DFT results

Within harmonic transition-state theory on rev-vdW-DF2, the reaction cyclo[C(CH2CH3)(O)CHCHCHCHCH]* → cyclo[C(CH2CH3)(O)CHCCHCHCH]* + H* on Ru(0001) (remark: this method missed its lab check on barriers) is found to have a lg(k_fwd/s⁻¹) at 200 °C of 5.9, a lg(k_fwd/s⁻¹) at 300 °C of 7.2, a lg(k_fwd/s⁻¹) at 400 °C of 8.2 and a log10 of the reverse rate constant in s⁻¹ at 300 °C, per site at unit coverages of 8.5.
the surface reaction cyclo[CH(O)CHCHCHCHCH](ads) → C₆H₆(ads) + O(ads) on Mo(111) was studied in harmonic transition-state theory on r2SCAN+rVV10//rev-vdW-DF2 (remark: the same calculation in rev-vdW-DF2 missed its lab check on barriers), where its lg(k_fwd/s⁻¹) at 200 °C equals 9.6, its lg(k_fwd/s⁻¹) at 300 °C equals 10.2, its lg(k_fwd/s⁻¹) at 400 °C equals 10.7 and its log10 of the reverse rate constant in s⁻¹ at 300 °C, per site at unit coverages equals -1.2.